Cs2RbErO3 (space group C2/m) by r2SCAN+rVV10 (remark: 4f moments left out) => total magnetic moment per atom 0.0 Bohr magnetons per atom